1. BaSrZnTeO6 (space group Cm): r²SCAN+D4 formation energy -2.26 eV per atom
2. Hg3ZnS3Te (space group R3m): r²SCAN+D3(BJ)-ATM formation energy -0.37 eV per atom
3. barium tantalum oxide (Ba3Ta2O8) (space group R-3m): LDA (remark: doubtful: it includes the strain energy of another functional's geometry) formation energy -3.24 eV per atom
4. Sn2Se3S (space group Fmm2): PET-OMAD-S (machine-learned potential) formation energy -0.23 eV per atom
5. SnGeSe2 (space group Cm): LDA formation energy -0.20 eV per atom
6. HfV2SiC4 (space group P3m1): r²SCAN+rVV10 formation energy -0.07 eV per atom
7. Pt2Ag3Au3 (space group Fmmm): SG4 formation energy -0.01 eV per atom
8. Mg2SnGeAsP3 (space group P1): GGA-PBEsol formation energy -0.28 eV per atom
9. Sr-Pt-Sn compound Sr2Pt2Sn (space group Immm): LDA (remark: doubtful: it includes the strain energy of another functional's geometry) formation energy -0.83 eV per atom
10. Mn-Mo compound Mn3Mo (space group Immm): SevenNet-0 (machine-learned potential) (remark: doubtful: it relaxed to a cell whose proportions differ from the given one's by over 8%) formation energy -0.02 eV per atom
11. Hg4S2SeTe (space group R3m): r²SCAN formation energy -0.20 eV per atom
12. Cs2PbClI2Br3 (space group Fmm2): PET-OMat-S (machine-learned potential) formation energy -1.21 eV per atom
13. Co-Ni compound CoNi3 (space group I4/mmm): GGA-PBEsol formation energy 0.00 eV per atom
14. Cu-In compound Cu5In (space group P-62m): HSE formation energy -0.02 eV per atom
15. MgCuIn (space group F-43m): LDA formation energy -0.09 eV per atom
16. MnPt5Fe2 (space group I4/mmm): BEEF-vdW (remark: not the ground state) formation energy -0.23 eV per atom
17. Mg2PbGeSb4 (space group I-4): MACE-MPA-0 (machine-learned potential) formation energy -0.02 eV per atom
18. PbSn4SeTe4 (space group I4mm): r²SCAN formation energy -0.32 eV per atom
19. titanium tantalum boride (Ti2TaB6) (space group P6/mmm): r²SCAN formation energy -1.01 eV per atom
20. TiHf2S4Se2 (space group P-3m1): HSE (remark: doubtful: it includes the strain energy of another functional's geometry) formation energy -1.54 eV per atom
21. nickel gallium phosphide (NiGaP) (space group F-43m): MACE-MPA-0 (machine-learned potential) formation energy -0.31 eV per atom
22. hafnium titanium gallium antimonide (HfTiGa2Sb2) (space group Imma): GGA-PBEsol formation energy -0.37 eV per atom
23. niobium cobalt boride (NbCo2B4) (space group Immm): optB88-vdW formation energy -0.50 eV per atom
24. zinc metasilicate ilmenite: r²SCAN formation energy -2.41 eV per atom [measured: ZnSiO3 (phase not stated): formation enthalpy -1263 kJ/mol (298 K)]